Calculated properties

Crystal; Functional; Remark; log₁₀ reaction probability per collision (100 °C, high-pressure limit); log₁₀ reaction probability per collision (200 °C, high-pressure limit); log₁₀ reaction probability per collision (300 °C, high-pressure limit); log₁₀ reaction probability per collision (400 °C, high-pressure limit)
gas-phase reaction SiBr4 + CH3C(O)OH → SiBr3OC(CH3)(O) + HBr; transition-state theory with Eckart tunneling on ωB97M-V//ωB97X-D3(BJ); "this method missed its lab check on rates; part of the path wasn't followed, so the barrier may be higher"; -13.5; -11.9; -10.8; -10.0
ligand-exchange pathway from AlH(CH3)2 + SiH4 to AlH2(CH3) + SiH3CH3 in the gas phase; transition-state theory with Eckart tunneling on ωB97M-V//ωB97X-D3(BJ); not checked against measurements; -18.2; -15.3; -13.4; -12.1
Al(CH3CH(CH3)O)(CH3)F + HF → Al(CH3CH(CH3)O)F2 + CH4 (gas phase); transition-state theory with Eckart tunneling on ωB97M-V//ωB97X-D3(BJ); "this method missed its lab check on rates; overstated, as the saddle lies below the reactants"; -2.2; -2.6; -2.8; -3.0